Computed values

Bi2Sr5O2 in #46 was studied in HSE06, where its calculated min. direct gap equals 1.60 eV.
Within r²SCAN, Re4Zn3Si5O6N10 in #8 (spin polarisation off) is found to have an E_f of -1.15 eV/atom.
Within r²SCAN, SrKPO4 in #62 is found to have a magnetization M of 0.00 μB/atom.
Within r²SCAN, Heusler AlMnAu2 is found to have a magnetization M of 1.03 μB/atom. As measured, it has a saturation moment per atom of 1.05 μB (L21, spontaneous magnetisation at 4.2 or 5 K).